Computed values

Formula  Symmetry  System  Theory  Result
Zr4AuZn5  C2/m  -  r2SCAN  DOS at EF with SOC 0.56 per eV per atom
CaBiO3  R3  -  r2SCAN  me* 8.10 m0
skutterudite Sn3Ir2S3  -  -  HSE06  calculated bandgap 1.3 eV
Na2FeF5  C2/c  -  r2SCAN+U  nearest-neighbour bond length d(Fe–F) 1.91 Å; nearest-neighbour bond length d(Na–F) 2.20 Å
C6H8CaO7  C2/m  -  r2SCAN+rVV10  me*[001] 2.4 m0; electron effective mass along b 19 m0; electron effective mass perpendicular to the bc plane 30 m0
Ta4AuSiC2  P-6m2  -  r2SCAN  ε′(633 nm) -0.46; ε″(633 nm) 19
Sr2(PO4)I  P21/c  -  r2SCAN  me* 0.42 m0
K3AgCo2Br8  P-3m1  -  r2SCAN+U+rVV10 shifted to the HSE06 gap  long-wavelength index of refraction 1.78; electronic contribution to the dielectric constant 3.16; real refractive index (589 nm) 1.82; Δn(λ → ∞) 0.034; double refraction for 589 nm light 0.035; V-number 23
Sc8Ru2Pd  Imm2  -  r2SCAN  incompressibility 88 GPa
RbSbB2O6  Cc  -  r2SCAN  stiffness coefficient c11 84.5 GPa; stiffness coefficient c12 34.6 GPa; stiffness coefficient c13 79.7 GPa; stiffness coefficient c22 179 GPa; stiffness coefficient c23 24.7 GPa; stiffness coefficient c33 122 GPa
V4SiSb2  I4/mcm  121Sb nuclear gamma resonance (NGR) spectrum  r2SCAN  isomeric shift of Sb referred to InSb 1.34 mm/s; signed quadrupole coupling constant (QCC) of Sb 3.72 mm/s; main component Vzz of the EFG tensor at Sb -8.49 ×10²¹ V/m²; electric field gradient asymmetry η at the antimony nucleus 0.33
M'-yttrium tantalate  P2/c  -  r2SCAN  stiffness coefficient c46 -5.2 GPa
C16H14N4O  P21  -  r2SCAN+rVV10  nearest-neighbour bond length d(C–H) 1.08 Å; first-neighbor distance r(C–C) 1.20 Å; nearest-neighbour bond length d(C–N) 1.33 Å; first-neighbor distance r(N–N) 1.35 Å; nearest-neighbour bond length d(C–O) 1.36 Å
Y8Ga3Se4S  R-3m  -  r2SCAN  mean atomic volume 24 Å³ per atom
Hg3ZrSe2Cl6  P21/c  -  r2SCAN+rVV10  valence-band density-of-states effective mass 4.0 m0; effective density of states for holes at T = 300 K 2e+20 cm⁻³; splitting of the top two valence bands 0.00 eV
K2TlAsF6  P1  -  r2SCAN  hole mass 8° off the c-axis 1.3 m0; effective mass of holes at 7° to the a-axis 1.5 m0; mh* (10° from b*) 5.2 m0
CuPdTe4  P2/m  -  r2SCAN  stiffness coefficient c46 15.7 GPa
MgZn2In  Amm2  -  r2SCAN  ρλ product along the least favorable axis 14.7 ×10⁻¹⁶ Ω m²
Pd3Cu2Ga4  C2/m  -  r2SCAN  Pd 4d orbital occupancy per atom 9.3; barycentre of the filled part of the Pd 4d band referenced to the Fermi energy -3.58 eV; Cu 3d orbital occupancy per atom 9.8; barycentre of the filled part of the Cu 3d band referenced to the Fermi energy -3.00 eV; Ga 4s orbital occupancy per atom 1.1; barycentre of the filled part of the Ga 4s band referenced to the Fermi energy -6.79 eV
NiVO3  P-1  -  r2SCAN  mean combined spin moment of each Ni atom and the polarization it induces 1.82 μB; mean combined spin moment of each V atom and the polarization it induces 0.90 μB
Ag2GaTe3  Cc  -  r2SCAN+rVV10  incompressibility 50 GPa
K6ZnO4  P63mc  -  r2SCAN  K 3p orbital occupancy per atom 6.0; occupied K 3p band centre relative to the VBM -13.30 eV; Zn 3d orbital occupancy per atom 10; occupied Zn 3d band centre relative to the VBM -4.40 eV; O 2p orbital occupancy per atom 5.4; occupied O 2p band centre relative to the VBM -0.69 eV
La2Sn  Pnma  -  r2SCAN  ε′(633 nm) -0.53; ε″(633 nm) 20
Ba2LaIr3O12  R-3m  -  HSE06  size of the largest magnetic moment inside any iridium atomic sphere 0.72 μB; size of the largest magnetic moment inside any oxygen atomic sphere 0.36 μB